At the r2SCAN0+SOC level, CsBaN₃O₆ (#146) (constrained to the CsCaN₃O₆ lattice) shows a calculated band gap of 5.0 eV. At the DFT-r2SCAN level, Ru5Ag3 (Amm2) shows a calculated band gap of 0.0 eV.